{"compound": "AgP2BiSe6", "space_group": "R-3", "system": "sheet, 1-layer-thick film", "method": "r2SCAN+D3(BJ)", "remark": "doubtful", "directionally averaged hole effective mass (harmonic mean) [mₑ]": 1.000}
{"compound": "RbTiSe2", "space_group": "C2/c", "method": "HSE03", "remark": "doubtful", "directionally averaged hole effective mass (harmonic mean) [mₑ]": 3.936}
{"compound": "Al5GaSe6", "space_group": "Cm", "method": "HSE06+D3(BJ)", "directionally averaged hole effective mass (harmonic mean) [mₑ]": 0.391, "polycrystalline shear modulus in the Voigt-Reuss-Hill approximation [GPa]": 21.70, "Hill Young's modulus E_H [GPa]": 54.27, "highest phonon frequency at q = 0 for the cell used in the calculation [cm⁻¹]": 473.6, "enthalpy of mixing ΔH_mix from the R-3m end members GaSe and AlSe [meV per atom]": -4.232, "ν_VRH": 0.250}
{"compound": "RhTeBr", "space_group": "C2/m", "system": "sheet, N = 3 layers", "method": "TASK", "directionally averaged hole effective mass (harmonic mean) [mₑ]": 2.353}
{"compound": "Na2H2Cl3F", "space_group": "Pm", "method": "DFT (PBEsol)", "remark": "doubtful", "directionally averaged hole effective mass (harmonic mean) [mₑ]": 2.465}
{"compound": "NaSrPb3B3N6", "space_group": "R-3m", "method": "hybrid DFT (HSE06)", "directionally averaged hole effective mass (harmonic mean) [mₑ]": 0.411, "polycrystalline shear modulus in the Voigt-Reuss-Hill approximation [GPa]": 40.62, "Hill Young's modulus E_H [GPa]": 104.2, "highest phonon frequency at q = 0 for the cell used in the calculation [cm⁻¹]": 1680, "ν_VRH": 0.282, "longitudinal acoustic velocity (polycrystalline average) [km s⁻¹]": 4.535}
{"compound": "HfZr2SnO8", "space_group": "P-42m", "method": "WC", "remark": "doubtful", "directionally averaged hole effective mass (harmonic mean) [mₑ]": 2.129}
{"compound": "Sn2OFBr", "space_group": "Cmme", "method": "DFT (PBEsol)", "directionally averaged hole effective mass (harmonic mean) [mₑ]": 1.347, "polycrystalline shear modulus in the Voigt-Reuss-Hill approximation [GPa]": 17.45, "Hill Young's modulus E_H [GPa]": 46.18, "ν_VRH": 0.323, "longitudinal acoustic velocity (polycrystalline average) [km s⁻¹]": 3.354}
{"compound": "CaMgP2Se6", "space_group": "R3", "system": "sheet, 1 layer", "method": "vdW-DF-cx", "directionally averaged hole effective mass (harmonic mean) [mₑ]": 0.810}
{"compound": "Sr4CaO5", "space_group": "I4/m", "method": "DFT (r2SCAN)", "directionally averaged hole effective mass (harmonic mean) [mₑ]": 0.906}
{"compound": "In2Al3As4Sb", "space_group": "Imm2", "method": "DFT (r2SCAN)", "directionally averaged hole effective mass (harmonic mean) [mₑ]": 0.187}
{"compound": "La3Al5SnO14", "space_group": "P321", "method": "EV93", "directionally averaged hole effective mass (harmonic mean) [mₑ]": 3.095}
{"compound": "SrAsO3", "space_group": "C2/m", "method": "mTASK", "remark": "doubtful", "directionally averaged hole effective mass (harmonic mean) [mₑ]": 0.599}
{"compound": "InRhF6", "space_group": "C2/m", "system": "sheet, N = 3 layers", "method": "r2SCAN+D3(BJ)", "directionally averaged hole effective mass (harmonic mean) [mₑ]": 5.147}
{"compound": "Rb2SbF5", "space_group": "Cmcm", "method": "DFT-LDA", "remark": "doubtful", "directionally averaged hole effective mass (harmonic mean) [mₑ]": 7.990}
{"compound": "Mo2OsTe4", "space_group": "P-1", "method": "DFT (PBEsol)", "remark": "doubtful: the gap is so narrow that the bands may be inverted", "directionally averaged hole effective mass (harmonic mean) [mₑ]": 0.563}
{"compound": "Al2SiGeO6", "space_group": "P31m", "method": "DFT (r2SCAN)", "directionally averaged hole effective mass (harmonic mean) [mₑ]": 0.792, "polycrystalline shear modulus in the Voigt-Reuss-Hill approximation [GPa]": 86.87, "Hill Young's modulus E_H [GPa]": 219.4, "enthalpy of mixing ΔH_mix from the P-31m end members AlGeO3 and AlSiO3 [meV per atom]": -12.81, "ν_VRH": 0.263, "longitudinal acoustic velocity (polycrystalline average) [km s⁻¹]": 8.524}
{"compound": "Sr2NF", "space_group": "Fd-3m", "method": "vdW-DF2", "remark": "doubtful", "directionally averaged hole effective mass (harmonic mean) [mₑ]": 6.183}
{"compound": "Cd2HgSSe2", "space_group": "Cmc21", "method": "r2SCAN+D3(BJ)-ATM", "directionally averaged hole effective mass (harmonic mean) [mₑ]": 0.234}
{"compound": "GaAl2PSb2", "space_group": "Imm2", "method": "DFT (r2SCAN)", "directionally averaged hole effective mass (harmonic mean) [mₑ]": 0.195, "polycrystalline shear modulus in the Voigt-Reuss-Hill approximation [GPa]": 38.16, "Hill Young's modulus E_H [GPa]": 95.28, "ν_VRH": 0.248, "longitudinal acoustic velocity (polycrystalline average) [km s⁻¹]": 5.190, "polycrystalline transverse sound velocity [km s⁻¹]": 3.003}
{"compound": "Ca2HgBr6", "space_group": "C2/m", "system": "sheet, N = 3 layers", "method": "rVV10", "remark": "doubtful", "directionally averaged hole effective mass (harmonic mean) [mₑ]": 2.860}
{"compound": "CdSnCl6", "space_group": "R-3", "method": "DFT (r2SCAN)", "remark": "doubtful", "directionally averaged hole effective mass (harmonic mean) [mₑ]": 2.110}
{"compound": "GeBi2S4", "space_group": "R-3m", "system": "sheet, 1-layer-thick film", "method": "DFT (r2SCAN)", "directionally averaged hole effective mass (harmonic mean) [mₑ]": 1.034}
{"compound": "Cd5SeS2Te2", "space_group": "Cm", "method": "LMBJ", "directionally averaged hole effective mass (harmonic mean) [mₑ]": 0.538}